First-principles data

Sc2Zn17 (R-3m, no. 166) by r2SCAN => DOS at EF 0.23 per eV per atom
YMg5 (P6/mmm) by r2SCAN => DOS at EF 0.52 per eV per atom